formula; space group; case; theory; remark; result
CoCrP2; Pmc21; (010) surface, 11.5 Å film; r²SCAN+rVV10; -; "density of states within about 0.2 eV of the Fermi level 0.455 states/eV per atom; spin polarisation near the Fermi level -17.80 %; largest spin moment on one atom 1.827 μB"
rhombohedral BiGaSnTe; R3m, no. 160; atomically thin sheet, 1 monolayer; HSE06+D3(BJ); doubtful; ionization potential 4.36 eV